First-principles data

Q: What does r2SCAN give for Ge7 Se8 Sn1 [Cm] (remark: doubtful: it includes the strain energy of another functional's geometry)?
A: The E<sub>f</sub> is -0.22 eV/atom.

Task: estimate the PET-OMat-S (machine-learned potential) result for Pb2 S1 Se1 [P4/mmm] (+1.2% biaxial strain in the (110) plane).
Answer: strain energy 3.203 meV/atom and average in-plane stress (tensile positive) 1.443 GPa